Simulation summary

| Formula | Symmetry | Theory | Result |
|---|---|---|---|
| Sn₃FeNa₃S₈ | R-3m | DFT-r2SCAN | Vzz at the Sn nucleus 7.39 ×10²¹ V/m²; tin electric field gradient (EFG) asymmetry parameter 0.35 |
| AlV | Cmmm | DFT-r2SCAN | R at λ = 450 nm 53 %; R at λ = 550 nm 54 %; R at λ = 633 nm 54 %; R at λ = 650 nm 55 % |